Simulation summary

Within r2SCAN, cubic Ca3N2 (calcium nitride) (Ia-3, cubic) (calculated at 600 K) is found to have a lattice thermal diffusivity α_L of 1.7 mm²/s.